Computed values

compound & symmetry & system & theory & (0/1−) acceptor level above the valence band [eV] & (0/1−) acceptor level below the conduction band [eV] \\
\hline
BiCoSe & P213 & Sb on Se's site & r2SCAN with HSE06 band edges & 0.01 & 0.82 \\